DFT results

LiInO2 [I41/amd], (001) surface, 4.8 Å film by PBE → average distance from each atom to its closest neighbor 2.166 Å, film thickness t from the outermost nuclear positions 2.431 Å, shortest nearest-neighbor distance 2.149 Å
Ir3Te4Se4 [P-1], Br substituting for Se (3-fold site), 1 in 12 by PBEsol → DOS within ~0.4 eV of E_F 0.369 states/eV per atom